Formula; Case; Theory; Remark; Result
clean (110) surface of RuAl; "surface Ru atom (bonded to 6 Al and 4 Ru, and to Si of the adsorbate; 0.1 Å below the adsorbate-free surface's top heavy atom) beside intact adsorbed SiF4, θ = 1.00 nm⁻²"; PBEsol ΔSCF on r2SCAN+rVV10 geometries; "its lab check passed, but had no case like this; partly dissociated, with a bond stretched by over 18%; at best metastable, as a reacted form is lower"; core-level Ru 3d5/2 binding-energy shift (relative to the substrate's own line) 0.08 eV
bare Mo(110); Ru atom (bonded to 7 C, and to Mo of the surface) of intact adsorbed tricarbonyl(2,3-dimethylbutadiene)ruthenium, coverage 0.89 per nm²; RPBE ΔSCF on r2SCAN+rVV10 geometries; "not checked against measurements; at best metastable, as a reacted form is lower; less sure for a transition metal in a compound"; core-level Ru 3d5/2 binding-energy shift (relative to Ru bonded to 7 C in gaseous Ru(dmbd)(CO)3, after adding the adsorbate-free surface's work function) -2.11 eV
low-cristobalite SiO2 (101) facet terminated by single silanols at 4.9/nm²; "Ru atom (in C5H5Ru; bonded to 5 C, and to 2 O of the surface) of the adsorbed product of the step O-H* + RuCp2 → O-Ru(C5H5)* + CpH, θ = 0.61 nm⁻²"; HSE06 ΔSCF on r2SCAN+rVV10 geometries; "not checked against measurements; the product may have lower forms; less sure for a transition metal in a compound"; core-level Ru 3d5/2 binding-energy shift (relative to Ru bonded to 10 C in gaseous RuCp2) 0.74 eV
Ir(111) (clean surface); Ru atom (bonded to 4 O, and to Ir of the surface) of intact adsorbed RuO4, θ = 0.98 nm⁻²; RPBE ΔSCF on r2SCAN+rVV10 geometries; "not checked against measurements; at best metastable, as a reacted form is lower; less sure for a transition metal in a compound"; core-level Ru 3d5/2 binding-energy shift (relative to Ru bonded to 4 O in gaseous RuO4, after adding the adsorbate-free surface's work function) -7.42 eV
bare Ta(110); "Ru atom (in C8H10O2Ru; bonded to 6 C, and to Ta of the surface) of the adsorbed product of the step Ru(dmbd)(CO)3 → Ru(dmbd)(CO)2* + CO* (dmbd = 2,3-dimethylbutadiene), coverage 0.81 per nm²"; RPBE ΔSCF on r2SCAN+rVV10 geometries; "not checked against measurements; the product may have lower forms; less sure for a transition metal in a compound"; core-level Ru 3d5/2 binding-energy shift (relative to Ru bonded to 7 C in gaseous Ru(dmbd)(CO)3, after adding the adsorbate-free surface's work function) -2.33 eV
hydroxylated monoclinic HfO2(-111) surface (2.3 terminal OH/nm², 2.3 bridging OH/nm²); "Ru atom (in C8H8O2Ru; bonded to 6 C, and to O of the surface) of the adsorbed product of the step Ru(chd)(CO)3 → Ru(chd)(CO)2* + CO (chd = 1,3-cyclohexadiene), θ = 0.76 nm⁻²"; PBEsol ΔSCF on r2SCAN+rVV10 geometries; "not checked against measurements; the product may have lower forms; less sure for a transition metal in a compound"; core-level Ru 3d5/2 binding-energy shift (relative to Ru bonded to 7 C in gaseous Ru(chd)(CO)3) -1.16 eV
Cu(111) (clean surface); Ru atom (bonded to 7 C) of intact adsorbed tricarbonyl(1,3-cyclohexadiene)ruthenium, θ = 1.14 nm⁻²; PBEsol ΔSCF on r2SCAN+rVV10 geometries; "not checked against measurements; at best metastable, as a reacted form is lower; less sure for a transition metal in a compound"; core-level Ru 3d5/2 binding-energy shift (relative to Ru bonded to 7 C in gaseous Ru(chd)(CO)3, after adding the adsorbate-free surface's work function) -1.39 eV
bare Ru(0001); "Ru atom (in O2Ru; bonded to 2 O, and to 2 Ru of the surface) of reacted RuO4 (split into O2Ru (on Ru) and 2 × O (on Ru)), coverage 0.99 per nm²"; RPBE ΔSCF on r2SCAN+rVV10 geometries; "not checked against measurements; other products may be lower; less sure for a transition metal in a compound"; core-level Ru 3d5/2 binding-energy shift (relative to Ru bonded to 4 O in gaseous RuO4, after adding the adsorbate-free surface's work function) -9.05 eV
gaseous bis(ethylcyclopentadienyl)ruthenium (Ru(EtCp)2); Ru atom (bonded to 10 C), molecule in isolation; r2SCAN ΔSCF on r2SCAN+rVV10 geometries; "its lab check passed, but lacked some of these elements; less sure for a transition metal in a compound"; "core-level Ru 3d5/2 binding-energy shift (relative to Ru bonded to 10 C in gaseous RuCp2) -0.28 eV; initial-state part of the Ru 3d5/2 shift (relative to Ru bonded to 10 C in gaseous RuCp2) -0.11 eV; final-state (screening) part of the Ru 3d5/2 shift (relative to Ru bonded to 10 C in gaseous RuCp2) -0.17 eV"
clean (100) surface of TiN; Ru atom (bonded to 7 C) of intact adsorbed tricarbonyl(1,3-cyclohexadiene)ruthenium, θ = 0.86 nm⁻²; RPBE ΔSCF on r2SCAN+rVV10 geometries; "not checked against measurements; less sure for a transition metal in a compound"; core-level Ru 3d5/2 binding-energy shift (relative to Ru bonded to 7 C in gaseous Ru(chd)(CO)3, after adding the adsorbate-free surface's work function) -2.88 eV